First-principles data

| Formula | Space group | System | Functional | Remark | Result | measured |
|---|---|---|---|---|---|---|
| hexagonal Ir2Y | P63/mmc, No. 194 | tantalum substitutional on yttrium (Ta_Y), 8.33% Ta | PBEsol | - | density of states within about 0.4 eV of the Fermi energy 0.656 states/eV per atom | - |
| Ti2Ru3Sb2 | R3m | Pb substituting for Sb (11-fold site), 1 in 14 | r2SCAN | - | energy of substitution 1.47 eV | - |
| Cu2Al3 | P-3m1 | Ir substituting for Al (11-fold site), 1 in 18 | LDA | doubtful: it includes the strain energy of another functional's geometry | energy of substitution -1.50 eV | - |
| monoclinic Hg4Cd4S5Te3 | Pm, No. 6 | antimony substitutional on tellurium (Sb_Te) (site 1 of 3), 1 in 6 | HSE06 | - | calculated E_LUMO − E_HOMO 0.000 eV | - |
| tetragonal InZn4Pt3La2 | P-4m2, No. 115 | neutral lanthanum interstitial (La_i), 30-atom cell, from the pure elements | r2SCAN | - | E_form 3.21 eV | - |
| hexagonal ZnNaP | P63/mmc, No. 194 | aluminum substitutional on zinc (Al_Zn), 1 in 8 | r2SCAN | - | cell length a 4.000 Å; c lattice constant 8.760 Å; average distance from the impurity site to the 3 nearest atoms 2.323 Å; per-atom volume change ΔV/V0 1.721 % | - |
| TaV2N | C2/m | (001) surface, 5.6 Å film | PBEsol+DMFT | - | maximum long-time d-shell magnetic moment in the paramagnetic phase 1.214 Bohr magnetons; instantaneous d-shell moment (maximum over sites) 2.241 Bohr magnetons; effective mass enhancement 1.838 | - |
| tetragonal B4PAsSb2 | I-42m, No. 121 | neutral antimony vacancy (V_Sb), 32-atom cell | MS0 | - | M_tot per cell 0.998 Bohr magnetons; maximum site-projected spin moment 0.100 Bohr magnetons | - |
| Ti4Pt4GeSi3 | I-42m | Pb substituting for Si (site 2 of 2), 1 in 6 | HISS | - | calculated widest DOS gap near the Fermi level EF 1.704 eV; calculated E_LUMO − E_HOMO 1.704 eV | - |
| tetragonal CrW(001) | P4/nmm, No. 129 | 6.0 Å film | r2SCAN | - | vacuum work function 4.39 eV | - |
| orthorhombic CrCa3N3 | Cmcm, No. 63 | - | LDA | - | net magnetic moment μ 0.11 μ_B/atom | - |
| Lu2C3N6 | R32 | - | r2SCAN | - | Hill shear modulus 27.13 GPa; E_Hill 73.88 GPa; C11 89.02 GPa; C12 57.20 GPa; C13 87.50 GPa; C33 309.4 GPa | - |
| Pd6Au5Al | Immm | - | PBEsol | - | bulk modulus B0 184 GPa | - |
| Ca2SnGeSe4 | P2/m | neutral Se vacancy (next to 3 Ca, 1 Ge and 2 Sn), 32-atom cell, from the pure elements | PET-OMat-S (machine-learned potential) | - | E_form 2.82 eV | - |
| orthorhombic Zn2Au2Mg3 | Cmmm, No. 65 | neutral gold vacancy (V_Au), 28-atom cell, from the pure elements | PET-OMat-S (machine-learned potential) | - | E_form 1.46 eV | - |
| GeSeTe | C2/m | sheet, 1 layer | r²SCAN+D3(BJ) | - | mean NN distance 2.474 Å; out-of-plane distance between the outermost atoms 5.704 Å; cell length a 3.570 Å; length of lattice vector b 6.497 Å | - |
| hexagonal In3Hf5 | P63/mcm, No. 193 | zirconium substitutional on hafnium (Zr_Hf) (8-fold site), 1 in 20 | MS0 | doubtful: it includes the strain energy of another functional's geometry | energy of substitution -0.19 eV | - |
| Sc3SiN | - | thin (100)-oriented layer, about 9 Å thick (on the ordered crystal's own axes) | PBEsol | - | vacuum work function 2.44 eV | - |
| monoclinic TiLaO3(100) | C2/m, No. 12 | 13.1 Å film | AM05 | - | calculated bandgap energy 0.00 eV | bulk TiLaO3 (perovskite): band gap 0.2 eV (Mott insulator) |
| orthorhombic AlInSr3Si2(100) | Imm2, No. 44 | 8.5 Å film | r2SCAN | - | calculated bandgap energy 0.00 eV | - |
| tetragonal CoRh2Mo | I4/mmm, No. 139 | - | PBEsol | - | polycrystalline P-wave velocity 6.430 km/s; aggregate shear-wave velocity VS 3.566 km/s; Debye temperature (elastic) 501.1 K | - |
| beta-TaBiO4 | - | nickel substitutional on bismuth (Ni_Bi) (site 2 of 2), 25% Ni | PBEsol | - | M_tot per cell 1 Bohr magnetons; maximum site-projected spin moment 0.582 Bohr magnetons | - |
| monoclinic Bi4Au2Rh | C2/m, No. 12 | - | BEEF-vdW | - | density of states within about 0.4 eV of the Fermi energy 0.479 states/eV per atom | - |
| monoclinic Al2PAs | C2, No. 5 | neutral arsenic on the aluminum site (As_Al) (next to 1 As and 3 P), 36-atom cell, from the pure elements | PET-OMat-S (machine-learned potential) | - | E_form 2.34 eV | - |